| Crystal | Space group | System | Functional | Density of states within about 0.4 eV of the Fermi energy [states/eV per atom] |
|---|---|---|---|---|
| TiPt5P | P4/mmm | Cl substituting for P, 1 in 4 | r²SCAN | 0.479 |